Simulation summary

[r2SCAN] Pt3Zn2Ga [P-3m1, #164]: optical reflectivity R at 450 nm = 38 %, optical reflectivity R at 550 nm = 49 %, optical reflectivity R at 633 nm = 61 %, optical reflectivity R at 650 nm = 63 %
[r2SCAN] YAu5Al2 [Immm]: optical reflectivity R at 450 nm = 51 %, optical reflectivity R at 550 nm = 64 %, optical reflectivity R at 633 nm = 73 %, optical reflectivity R at 650 nm = 73 %
[r2SCAN+rVV10] K2InSb [Pbcm]: optical reflectivity R at 450 nm = 41 %, optical reflectivity R at 550 nm = 39 %, optical reflectivity R at 633 nm = 35 %, optical reflectivity R at 650 nm = 35 %
[r2SCAN] Rh7In [Fm-3m, #225]: optical reflectivity R at 450 nm = 69 %, optical reflectivity R at 550 nm = 77 %, optical reflectivity R at 633 nm = 82 %, optical reflectivity R at 650 nm = 82 %
[r2SCAN] Y2NiRuGa4 [Amm2, #38]: optical reflectivity R at 450 nm = 45 %, optical reflectivity R at 550 nm = 51 %, optical reflectivity R at 633 nm = 54 %, optical reflectivity R at 650 nm = 54 %
[r2SCAN] Y5MgCu4 [P4/mmm, #123]: optical reflectivity R at 450 nm = 41 %, optical reflectivity R at 550 nm = 48 %, optical reflectivity R at 633 nm = 52 %, optical reflectivity R at 650 nm = 54 %
[r2SCAN] TiRhIrCu [Pmmm, #47]: optical reflectivity R at 450 nm = 67 %, optical reflectivity R at 550 nm = 66 %, optical reflectivity R at 633 nm = 62 %, optical reflectivity R at 650 nm = 62 %
[r2SCAN] Ti2Cu2Au [P4/mbm]: optical reflectivity R at 450 nm = 51 %, optical reflectivity R at 550 nm = 57 %, optical reflectivity R at 633 nm = 56 %, optical reflectivity R at 650 nm = 56 %
[r2SCAN] Ni4Pt5 [I4/mmm, #139]: optical reflectivity R at 450 nm = 65 %, optical reflectivity R at 550 nm = 70 %, optical reflectivity R at 633 nm = 74 %, optical reflectivity R at 650 nm = 74 %
[r2SCAN] Ca2Ir2Sn2B [C2/m]: optical reflectivity R at 450 nm = 47 %, optical reflectivity R at 550 nm = 41 %, optical reflectivity R at 633 nm = 45 %, optical reflectivity R at 650 nm = 44 %
[r2SCAN] Sr6RhGa2 [P-62m, #189]: optical reflectivity R at 450 nm = 42 %, optical reflectivity R at 550 nm = 54 %, optical reflectivity R at 633 nm = 63 %, optical reflectivity R at 650 nm = 64 %
[r2SCAN] MgIn11 [P4/mmm, #123]: optical reflectivity R at 450 nm = 91 %, optical reflectivity R at 550 nm = 91 %, optical reflectivity R at 633 nm = 90 %, optical reflectivity R at 650 nm = 90 %
[r2SCAN] SrNiZnGe2 [I-4m2, #119]: optical reflectivity R at 450 nm = 52 %, optical reflectivity R at 550 nm = 45 %, optical reflectivity R at 633 nm = 39 %, optical reflectivity R at 650 nm = 37 %
[r2SCAN] Ca4LaAg5 [P4/mmm, #123]: optical reflectivity R at 450 nm = 48 %, optical reflectivity R at 550 nm = 64 %, optical reflectivity R at 633 nm = 59 %, optical reflectivity R at 650 nm = 61 %
[r2SCAN] Sr2Pd3ZnAs4 [P-4m2, #115]: optical reflectivity R at 450 nm = 29 %, optical reflectivity R at 550 nm = 34 %, optical reflectivity R at 633 nm = 47 %, optical reflectivity R at 650 nm = 50 %
[r2SCAN] TiTaAu [P4/nmm, #129]: optical reflectivity R at 450 nm = 54 %, optical reflectivity R at 550 nm = 56 %, optical reflectivity R at 633 nm = 55 %, optical reflectivity R at 650 nm = 54 %